Computed values

MoMn in Cmmm by DFT (PBEsol) → unit-cell edge length a 3.068 Å, b 4.237 Å, c-axis lattice parameter 4.064 Å, density 9.486 g cm⁻³, mean nearest-neighbor separation 2.546 Å, minimum nearest-neighbour distance 2.546 Å
MoS2Se6W3 in P3m1, As_S center (next to 3 Mo), substituted fraction x = 1/6 by PBE+D3(BJ) → unit-cell edge length a 3.257 Å, c-axis lattice parameter 25.06 Å, mean dopant–neighbour distance over the 3 closest atoms 2.526 Å, change in cell volume per atom -0.010 %
C2SiTa in P63mc, vanadium substituting for Ta, substituted fraction x = 1/8 by DFT (PBE) → unit-cell edge length a 3.200 Å, c-axis lattice parameter 11.06 Å, mean dopant–neighbour distance over the 4 closest atoms 1.993 Å, change in cell volume per atom -1.406 %
calcite-type BO3Sc in R-3c by DFT (PBE) → unit-cell edge length a 4.801 Å, c-axis lattice parameter 15.47 Å [measured: a = 4.75, c = 15.27 Å (calcite type)]
AlAsGaP in Pmm2, Zn_Al center, substituted fraction x = 1/8 by r2SCAN meta-GGA → unit-cell edge length a 3.928 Å, b 3.933 Å, c-axis lattice parameter 5.566 Å, mean dopant–neighbour distance over the 4 closest atoms 2.398 Å, change in cell volume per atom -0.239 %
C2Ge3S2 in P3, As_S center (3-fold site), substituted fraction x = 1/8 by r2SCAN meta-GGA → unit-cell edge length a 9.770 Å, c-axis lattice parameter 3.301 Å, mean dopant–neighbour distance over the 3 closest atoms 2.377 Å, change in cell volume per atom -0.060 %
orthorhombic BCr, W_Cr center, substituted fraction x = 1/12 by r2SCAN meta-GGA → unit-cell edge length a 2.931 Å, b 7.865 Å, c-axis lattice parameter 2.921 Å, mean dopant–neighbour distance over the 7 closest atoms 2.250 Å, change in cell volume per atom 2.546 %
ordered Ga0.2Al0.8As in Cm, Cd_Al center (site 4 of 4), substituted fraction x = 1/20 by DFT (PBEsol) → unit-cell edge length a 13.34 Å, b 4.022 Å, c-axis lattice parameter 9.830 Å, mean dopant–neighbour distance over the 4 closest atoms 2.582 Å, change in cell volume per atom 0.681 %
ordered Ta0.5Nb0.5N in P-6m2 by r2SCAN meta-GGA → unit-cell edge length a 2.959 Å, c-axis lattice parameter 5.604 Å
Pb4S5Sn in Immm by r2SCAN meta-GGA → unit-cell edge length a 4.202 Å, b 5.946 Å, c-axis lattice parameter 21.02 Å
InGaPAs in Cm by DFT (PBE) → unit-cell edge length a 13.70 Å, b 4.127 Å, c-axis lattice parameter 11.73 Å
GeNi, (001) thin film, around 9 Å in thickness by DFT (PBEsol) → unit-cell edge length a 3.452 Å, b 5.307 Å, mean nearest-neighbor separation 2.335 Å, vertical distance between the top and bottom atoms 7.438 Å